With PBEsol, we obtain for Nb2Ru2Al (C2/m) a density of states within about 0.4 eV of the Fermi level of 0.831 states/eV per atom.
With PBEsol, we obtain for a neutral Mg vacancy in Mg2Ga3AlO8 (C2/m) (28-atom cell, from the pure elements) a formation energy of 8.85 eV.
Calculations on a S-for-As substitution (S_As) (next to 1 Al and 3 Ga) in Ga₂Al₂N₃As (P1) (sublattice concentration 1/4) with HSE06 yield a density of states within about 0.4 eV of the Fermi level of 0.064 states/eV per atom.
With r2SCAN+rVV10, we obtain for Ti₂Mo₃(100) surface (C2/m) (6.3 Å thick film) a density of states within about 0.2 eV of the Fermi level of 1.204 states/eV per atom.